Calculated properties

Q: What does r2SCAN+U+rVV10 give for the (01-13) surface of nickel titanium oxide (Ni7TiO16) (P-3m1) (no spin) (remark: may be polar)?
A: The surface energy γ is 1.13 J/m^2.

Q: What does r2SCAN give for the (110) surface of Hf3Zn3N (Fd-3m)?
A: The surface energy γ is 2.07 J/m^2.

Q: What does r2SCAN give for the (100) surface of OsGe32Si31 (P-43m) (remark: may be polar)?
A: The surface energy γ is 1.45 J/m^2.

Task: estimate the r2SCAN+rVV10 result for the (110) surface of tungsten cadmium arsenide (WCd11As24) (C222).
Answer: surface energy γ 0.52 J/m^2

Task: estimate the r2SCAN result for the (114) surface of CdCrO4 (I41/a) (no spin).
Answer: surface energy γ 0.50 J/m^2

Q: What does r2SCAN give for the (100) surface of Ag3Sn2Ge3P6 (I-43m)?
A: The surface energy γ is 0.85 J/m^2.

Task: estimate the r2SCAN result for the (11-20) surface of MnFeAl intermetallic (P6_3/mmc) (remark: perhaps lowered by a distortion).
Answer: surface energy γ 1.92 J/m^2

Task: estimate the r2SCAN result for the (321) surface of CaMg8Pd4 intermetallic (I4/mmm).
Answer: surface energy γ 0.99 J/m^2

Q: What does r2SCAN give for the (110) surface of calcium platinum oxide (Ca2PtO4) (Pbam)?
A: The surface energy γ is 1.24 J/m^2.

Task: estimate the r2SCAN result for the (201) surface of strontium calcium titanium oxide (SrCaTi2O6) (Cmcm).
Answer: surface energy γ 1.22 J/m^2

Q: What does r2SCAN give for the CeOSi (041) surface (Cmcm)?
A: The surface energy γ is 0.90 J/m^2.

Q: What does r2SCAN give for the (110) surface of strontium lead nitride (Sr7Pb3N2) (Cmmm)?
A: The surface energy γ is 0.62 J/m^2.

Task: estimate the r2SCAN result for the (100) surface of barium lanthanum selenide (Ba2La2Se5) (Cmce).
Answer: surface energy γ 0.46 J/m^2

Q: What does r2SCAN+rVV10 give for the Ag16RuS16Sn7Te8 (001) surface (P1) (remark: may be polar)?
A: The surface energy γ is 0.50 J/m^2.

Q: What does r2SCAN give for the (11-1) surface of manganese aluminum antimonide (Mn2Al2Sb) (C2/m)?
A: The surface energy γ is 0.56 J/m^2.

Q: What does r2SCAN give for the (501) surface of copper zinc indium sulfide (CuZn3InS5) (C222_1)?
A: The surface energy γ is 0.61 J/m^2.

Q: What does r2SCAN give for the (221) surface of vanadium nickel silicide (V6NiSi) (Pm-3)?
A: The surface energy γ is 2.70 J/m^2.

Task: estimate the r2SCAN result for the (100) surface of hafnium zirconium oxide (Hf3ZrO8) (P-4m2).
Answer: surface energy γ 1.14 J/m^2

Task: estimate the r2SCAN+rVV10 result for the (011) surface of RbNa2Bi (Pmmn).
Answer: surface energy γ 0.27 J/m^2

Q: What does r2SCAN+rVV10 give for the (001) surface of YZr2Ga intermetallic (P4/mmm)?
A: The surface energy γ is 1.46 J/m^2.

Q: What does r2SCAN give for the (210) surface of InNbO3 (Fd-3m)?
A: The surface energy γ is 0.58 J/m^2.

Task: estimate the r2SCAN result for the (10-14) surface of strontium gallium oxide (Sr3Ga4O9) (R32) (remark: perhaps lowered by a distortion).
Answer: surface energy γ 0.78 J/m^2

Task: estimate the r2SCAN result for the (10-12) surface of hafnium beryllium silicide (HfBeSi) (P6_3/mmc).
Answer: surface energy γ 2.07 J/m^2

Task: estimate the r2SCAN result for the (105) surface of Mg2PdCd2 intermetallic (I4/mmm).
Answer: surface energy γ 0.85 J/m^2

Q: What does r2SCAN+rVV10 give for the chalcostibite-type CuSbSe2 (013) surface?
A: The surface energy γ is 0.40 J/m^2.

Q: What does r2SCAN give for the (100) surface of SrPdSn3 intermetallic (I4mm)?
A: The surface energy γ is 0.59 J/m^2.

Q: What does r2SCAN give for the (211) surface of Ta2NbOs (Fm-3m)?
A: The surface energy γ is 3.16 J/m^2.

Q: What does r2SCAN give for the (010) surface of tantalum tin carbide (Ta3SnC) (Cmcm)?
A: The surface energy γ is 1.74 J/m^2.

Task: estimate the r2SCAN result for the (10-1) surface of Mg2Ag6Ga3 intermetallic (P-1) (remark: perhaps lowered by a distortion).
Answer: surface energy γ 0.91 J/m^2

Task: estimate the PBEsol result for the (10-10) surface of zirconium aluminum nitride (Zr2AlN) (P6_3/mmc).
Answer: surface energy γ 1.74 J/m^2

Q: What does r2SCAN give for the (001) surface of bismuth aluminum tantalum oxide (Bi3AlTa12O36) (Cm)?
A: The surface energy γ is 0.98 J/m^2.

Task: estimate the r2SCAN result for the (311) surface of Ni4B3 (Pnma) (no spin).
Answer: surface energy γ 2.38 J/m^2